First-principles data

When Rb2AuInBr4 (P2/m) is calculated with DFT (PBEsol) (remark: without LO-TO splitting), the highest-frequency Γ mode without LO–TO splitting is 218 cm^-1.
When anti-CdCl2-type Y2C (+1.6% biaxial strain in the (0001) plane, other dimensions held) is calculated with hybrid DFT (HSE06) (remark: without LO-TO splitting), the highest-frequency Γ mode without LO–TO splitting is 381 cm^-1.
We ran HSE06+D3 on TeAsCl (P63mc) (-2.4% uniaxial strain along [1-100]) (remark: without LO-TO splitting) and found that its highest-frequency Γ mode without LO–TO splitting is 273 cm^-1.
We ran MACE-MPA-0 (machine-learned potential) on MnSnF6 (P-1) (remark: not the ground state; without LO-TO splitting) and found that its highest-frequency Γ mode without LO–TO splitting is 591 cm^-1.